First-principles data

HSE06 on r²SCAN geometries gives an In atom (bonded to 4 O; to 5 O without the defect; 2.54 Å from the defect) at interstitial H (charge -1; as H on metal; nearest metals Ga at 1.6 Å, Ga at 2.3 Å, In at 2.5 Å, Ga at 3.0 Å and Ga at 3.2 Å) in amorphous InGaZnO4 (cooled at 270 K/ps) (remark: such values missed their lab check, which had only other elements; a learned potential made the glass; usually not the lowest form at this charge) a quadrupole coupling C_Q of ¹¹⁵In of 215 MHz.